Simulation summary

Within PBEsol, the (10-10) surface of CaCu2Ge (space group P63/mmc) (7.1 Å film) (remark: doubtful: this method may have relaxed the cell to another structure than the given one) is found to have an electronic density of states near the Fermi level (within about 0.2 eV) of 0.531 states/eV per atom.

Ni2SnO4 (space group Fd-3m) was studied in r²SCAN0, where its calculated bandgap equals 3.28 eV.

Within HSE06, a (100)-oriented surface of CuIrS2 (space group No. 11) (11.8 Å slab) is found to have a CBM depth below vacuum of 4.12 eV.

Sr2CoB2O6 (space group No. 12) was studied in r2SCAN (remark: not the ground state), where its unit cell dimension a equals 9.150 Å, its b-axis lattice constant equals 5.110 Å and its cell length c equals 6.070 Å.

Within r²SCAN+D3(BJ), Y2Al3Si2 (space group C2/m) is found to have an electronic density of states near the Fermi level (within about 0.2 eV) of 0.276 states/eV per atom.

Within HISS, a (010)-oriented surface of MnFeB2 (space group No. 38) (8.7 Å slab) is found to have an electronic density of states near the Fermi level (within about 0.2 eV) of 0.159 states/eV per atom, a spin polarization near the Fermi level of 30.06 % and a maximum local spin moment of 3.858 μ_B.

A (110)-oriented surface of Ca3CuN2O (space group No. 123) (12.3 Å slab) was studied in HSE06, where its calculated bandgap equals 0.00 eV.

Within PBEsol, substitutional In on the Al site in tetragonal Pt3Al (space group No. 127) (1 out of 8) (remark: doubtful: the cells may differ in a second way, such as a distortion that only some of them made, so their differences needn't come from the stated change) is found to have a ⟨d_NN⟩ (dopant site, 10-fold coordination) of 2.786 Å.

Within PET-MAD-S 1.6 (machine-learned potential), Sc4AgCu2Ga (space group No. 166) is found to have an E_form of -0.38 eV/atom.

SnGe5Te6 (space group No. 8) was studied in MS2, where its calculated largest E_g near the Fermi energy equals 0.462 eV and its calculated energy of the lowest unoccupied state relative to the highest occupied state equals 0.462 eV.

Within HSE06, the (001) surface of MnNi5Zn6 (space group Immm) (16.9 Å film) is found to have a calculated bandgap of 0.00 eV.

A neutral vacant Se site (site 3 of 5) in Nb2W2S3Se5 (space group No. 6) (24-atom supercell, referenced to the pure elements) was studied in rev-vdW-DF2 (remark: doubtful: it includes the strain energy of another functional's geometry), where its energy of formation equals 3.12 eV.